First-principles data

Crystal & Case & Functional & Remark & Result \\
\hline
a-InGaZnO$_4$ obtained at a quenching rate of 270 K ps⁻¹ & O atom (bonded to 1 In, 2 Ga and 1 Zn; to 1 In, 1 Ga and 1 Zn without the defect; 3.20 Å from the defect) at an O vacancy (charge 0; the missing O was bonded to 1 In, 1 Ga and 2 Zn; nearest metals Zn at 1.7 Å, Zn at 1.7 Å, Ga at 1.7 Å, In at 2.4 Å and In at 3.4 Å) & r2SCAN meta-GGA & such values missed their lab check; a learned potential made the glass; includes a lasting rearrangement of the glass & ¹⁷O QCC (C_Q) 2.79 MHz; electric-field-gradient (EFG) asymmetry η 0.61 \\
amorphous oxide with a metal composition of In:Ga:Zn = 1:3:2 & O atom (bonded to 2 Ga and 1 Zn; 3.58 Å from the defect) at interstitial H (charge -1; as a hydroxyl; nearest metals Ga at 2.4 Å, Zn at 2.5 Å, Zn at 2.5 Å, Zn at 2.7 Å and Ga at 2.7 Å) & LAK on r2SCAN geometries & such values missed their lab check; a learned potential made the glass; metals trap two of the electrons, and in HSE06 such forms are almost never as stable as charge +1; includes a lasting rearrangement of the glass & ¹⁷O QCC (C_Q) 4.61 MHz \\
amorphous oxide with a metal composition of In:Ga:Zn = 3:1:2 & O atom (bonded to 1 In and 2 Zn; to 2 In and 2 Zn without the defect; 1.99 Å from the defect) at interstitial H (charge -1; as a hydroxyl; nearest metals Zn at 2.3 Å, Zn at 2.5 Å, In at 2.8 Å, In at 2.8 Å and Zn at 2.9 Å) & HSE06 on r2SCAN geometries & such values missed their lab check; a learned potential made the glass; it may ionize in a larger cell; metals trap two of the electrons, and in HSE06 such forms are almost never as stable as charge +1 & ¹⁷O QCC (C_Q) 2.91 MHz \\
amorphous oxide with a metal composition of In:Ga:Zn = 2:1:3 & O atom (neighbours Ga at 1.92 Å (which has 5 O), Zn at 1.98 Å (5 O), Zn at 1.98 Å (4 O), Ga at 2.14 Å (4 O); 2.7 Å from the defect) at an O vacancy (charge 0; the missing O was bonded to 1 In, 1 Ga and 2 Zn; nearest metals Ga at 1.7 Å, In at 1.9 Å, Zn at 2.0 Å, Zn at 2.6 Å and Ga at 2.8 Å) & LAK on r2SCAN geometries & such values missed their lab check; a learned potential made the glass; it may ionize in a larger cell & ¹⁷O QCC (C_Q) 2.85 MHz; electric-field-gradient (EFG) asymmetry η 0.21 \\
amorphous In-Ga-Zn oxide (In:Ga:Zn = 1:1:2) & O atom (bonded to 3 In and 1 Zn; 2.73 Å from the defect) at an O vacancy holding one H (charge -1; as H on metal; the missing O was bonded to 3 In and 1 Zn; nearest metals Zn at 1.9 Å, In at 2.2 Å, In at 2.6 Å, In at 3.1 Å and Zn at 3.7 Å) & HSE06 on r2SCAN geometries & such values missed their lab check; a learned potential made the glass; metals trap two of the electrons, and in HSE06 such forms are almost never as stable as charge +1; includes a lasting rearrangement of the glass & ¹⁷O QCC (C_Q) 4.69 MHz \\
amorphous gallium zinc oxide with an atomic Ga:Zn ratio of 1:1 & O atom (bonded to 2 Ga and 2 Zn; 3.24 Å from the defect) at an O vacancy holding one H (charge -1; as H on metal; the missing O was bonded to 2 Ga and 1 Zn; nearest metals Ga at 1.9 Å, Zn at 1.9 Å, Ga at 2.4 Å, Zn at 3.2 Å and Ga at 3.3 Å) & r2SCAN meta-GGA & such values missed their lab check; a learned potential made the glass; metals trap two of the electrons, and in HSE06 such forms are almost never as stable as charge +1 & ¹⁷O QCC (C_Q) 2.39 MHz; electric-field-gradient (EFG) asymmetry η 0.61 \\
amorphous indium zinc oxide with an atomic In:Zn ratio of 2:1 & O atom (bonded to 2 In and 1 Zn; 3.32 Å from the defect) at an O vacancy holding one H (charge -1; as H on metal; the missing O was bonded to 3 In; nearest metals In at 2.0 Å, In at 2.0 Å, In at 2.2 Å, In at 3.3 Å and In at 3.8 Å) & r2SCAN meta-GGA & such values missed their lab check; a learned potential made the glass; the structure isn't a minimum in HSE06; it may ionize in a larger cell; metals trap two of the electrons, and in HSE06 such forms are almost never as stable as charge +1; includes a lasting rearrangement of the glass & ¹⁷O QCC (C_Q) 4.00 MHz; electric-field-gradient (EFG) asymmetry η 0.52 \\
amorphous oxide with a metal composition of In:Ga:Zn = 3:1:1 & O atom (bonded to 1 In, 1 Ga and 1 Zn; 3.91 Å from the defect) at interstitial H (charge -1; as a hydroxyl; nearest metals In at 2.5 Å, Zn at 2.7 Å, In at 2.7 Å, In at 2.8 Å and In at 3.1 Å) & HSE06 on r2SCAN geometries & such values missed their lab check; a learned potential made the glass; it may ionize in a larger cell; metals trap two of the electrons, and in HSE06 such forms are almost never as stable as charge +1; includes a lasting rearrangement of the glass & ¹⁷O QCC (C_Q) 4.55 MHz \\
amorphous indium zinc oxide with an atomic In:Zn ratio of 1:1 & O atom (bonded to 2 In and 2 Zn; 2.87 Å from the defect) at an O vacancy (charge 0; the missing O was bonded to 3 In and 1 Zn; nearest metals Zn at 1.9 Å, In at 2.1 Å, In at 2.2 Å, In at 2.7 Å and Zn at 3.3 Å) & r2SCAN meta-GGA & such values missed their lab check; a learned potential made the glass; the structure isn't a minimum in HSE06; it may ionize in a larger cell & ¹⁷O QCC (C_Q) 0.99 MHz; electric-field-gradient (EFG) asymmetry η 0.77 \\
amorphous In-Ga-Zn oxide (In:Ga:Zn = 2:1:1) & O atom (bonded to 1 In, 1 Ga and 2 Zn; 3.95 Å from the defect) at interstitial H (charge +1; as a hydroxyl; nearest metals Zn at 2.6 Å, In at 2.6 Å, In at 2.6 Å, Zn at 3.0 Å and Ga at 3.0 Å) & LAK on r2SCAN geometries & such values missed their lab check; a learned potential made the glass & ¹⁷O QCC (C_Q) -1.76 MHz \\
amorphous oxide with a metal composition of In:Ga:Zn = 4:1:1 & O atom (of a hydroxyl; neighbours In at 2.11 Å (which has 5 O), In at 2.15 Å (5 O); H at 0.990 Å; 0.99 Å from the defect) at interstitial H (charge +1; as a hydroxyl; nearest metals In at 2.6 Å, In at 2.6 Å, In at 2.7 Å, In at 3.2 Å and In at 3.5 Å) & HSE06 on r2SCAN geometries & such values missed their lab check; a learned potential made the glass; the structure isn't a minimum in HSE06 & ¹⁷O QCC (C_Q) -5.00 MHz; electric-field-gradient (EFG) asymmetry η 0.85 \\
amorphous oxide with a metal composition of In:Ga:Zn = 3:2:1 & O atom (bonded to 2 Ga and 1 Zn; 3.55 Å from the defect) at interstitial H (charge -1; as a hydroxyl; nearest metals Ga at 2.4 Å, Zn at 2.6 Å, In at 2.7 Å, Ga at 2.8 Å and In at 2.9 Å) & HSE06 on r2SCAN geometries & such values missed their lab check; a learned potential made the glass; it may ionize in a larger cell; metals trap two of the electrons, and in HSE06 such forms are almost never as stable as charge +1 & ¹⁷O QCC (C_Q) 4.31 MHz \\
amorphous gallium zinc oxide with an atomic Ga:Zn ratio of 2:1 & O atom (bonded to 2 Ga and 1 Zn; to 2 Ga and 2 Zn without the defect; 2.92 Å from the defect) at an O vacancy holding one H (charge +1; as H on metal; the missing O was bonded to 2 Ga and 1 Zn; nearest metals Ga at 1.8 Å, Zn at 2.2 Å, Ga at 2.8 Å, Ga at 3.1 Å and Ga at 3.3 Å) & r2SCAN meta-GGA & such values missed their lab check; a learned potential made the glass & ¹⁷O QCC (C_Q) 5.20 MHz; electric-field-gradient (EFG) asymmetry η 0.55 \\
amorphous indium gallium oxide with an atomic In:Ga ratio of 3:1 & O atom (bonded to 3 In and 1 Ga; 3.21 Å from the defect) at an O vacancy holding one H (charge +1; as H on metal; the missing O was bonded to 3 In and 1 Ga; nearest metals Ga at 1.7 Å, In at 2.2 Å, In at 2.5 Å, Ga at 3.3 Å and In at 3.4 Å) & r2SCAN meta-GGA & such values missed their lab check; a learned potential made the glass & ¹⁷O QCC (C_Q) 3.24 MHz; electric-field-gradient (EFG) asymmetry η 0.55 \\
amorphous oxide with a metal composition of In:Ga:Zn = 5:1:6 & O atom (bonded to 1 In and 3 Zn; 3.48 Å from the defect) at an O vacancy (charge +2; the missing O was bonded to 1 In and 3 Zn; nearest metals Zn at 1.8 Å, Zn at 2.4 Å, Zn at 2.5 Å, Zn at 2.9 Å and In at 3.2 Å) & r2SCAN meta-GGA & such values missed their lab check; a learned potential made the glass & ¹⁷O QCC (C_Q) -3.19 MHz; electric-field-gradient (EFG) asymmetry η 0.46 \\
amorphous oxide with a metal composition of In:Ga:Zn = 1:3:6 & O atom (bonded to 1 In, 1 Ga and 2 Zn; 3.48 Å from the defect) at an O vacancy holding one H (charge -1; as H on metal; the missing O was bonded to 2 In, 1 Ga and 1 Zn; nearest metals In at 2.0 Å, Zn at 2.0 Å, Ga at 2.5 Å, In at 2.6 Å and Zn at 3.1 Å) & HSE06 on r2SCAN geometries & such values missed their lab check; a learned potential made the glass; the structure isn't a minimum in HSE06; metals trap two of the electrons, and in HSE06 such forms are almost never as stable as charge +1; includes a lasting rearrangement of the glass; the sign means little, as η is near 1 & ¹⁷O QCC (C_Q) 1.45 MHz \\